Simulation summary

Q: What does optB88-vdW//r²SCAN+rVV10 give for Si2H6 adsorbed on amorphous HfO2 with 6.7 OH/nm² (1.19 nm² supercell) (remark: not checked against measurements; one patch of a glass that a learned potential made)?
A: The molecular adsorption energy (negative if bound) is -0.68 eV.

Task: estimate the transition-state theory on optB88-vdW//r²SCAN+rVV10 result for the reaction Hf(NMe2)4 → C8H23HfN4* + H* (by C-H scission; Hf(NMe2)4 = tetrakis(dimethylamido)hafnium) at a full inhibitor layer of butyltrihydroxysilane (bound by Si(nBu)(OH)3 → SiC4H11O3* + ½ H2; 5.4 per nm²), less one molecule per cell, on clean Cu(111) (1.48 nm² periodic slab, gas held at 10 Pa) (remark: not checked against measurements; from a constrained structure, not a true saddle; the inhibitors move aside, over an unknown barrier; the reference layer relaxed to a lower form; with estimated vibrations).
Answer: Arrhenius activation energy of the reaction from the adsorbed state (250 °C) 3.12 eV, log10 of the rate constant of the reaction from the adsorbed state in s⁻¹ (250 °C) -20.2 and log10 of the reaction probability per collision (250 °C) -32.6

Task: estimate the HSE06-D3(BJ)//r²SCAN+rVV10 result for the reaction Co(CO)3(NO) → Co(CO)2(NO)* + CO at a full inhibitor layer of (dimethylamino)trimethylsilane (bound by SiMe3(NMe2) + H* → SiC3H9* + C2H7N; 2.8 per nm²), less one molecule per cell, on amorphous SiO2 with 4.1 OH per nm² (1.45 nm² cell) (remark: not checked against measurements; from a constrained structure, not a true saddle; its electronic state is in doubt; one patch of a glass that a learned potential made; the slab has a lower form).
Answer: transition-state energy (relative to the separated reactants) 0.79 eV, activation barrier (from the adsorbed state) 1.34 eV and shift of the transition-state energy by the inhibitor (inhibited less uninhibited surface, each at its best site) 0.17 eV

Task: estimate the optB88-vdW//r²SCAN+rVV10 result for the reaction Co(iPr-amd)2 → C16H33CoN4* + H* (by C-H scission, with the H going to the surface's N; Co(iPr-amd)2 = bis(N,N'-diisopropylacetamidinato)cobalt) on bare TiN(100) (1.78 nm² cell) (remark: r2SCAN+rVV10 missed its lab check on barriers; the adsorbed molecule has a nearly broken bond).
Answer: activation barrier (from the adsorbed state) 1.21 eV

Q: What does r²SCAN+rVV10 give for HfCl4 adsorbed on a full inhibitor layer of butylsilane (bound by SiH3(nBu) → SiC4H11* + ½ H2; 4.7 per nm²), less one molecule per cell, on clean W(110) (1.48 nm² supercell) (remark: the reference layer relaxed to a lower form)?
A: The shortest distance from the molecule's Hf to an inhibitor's H is 2.85 Å, the height of the precursor's Hf above the undisturbed layer's top heavy atom is -0.6 Å and the net Bader charge of the adsorbed molecule is -0.02 e.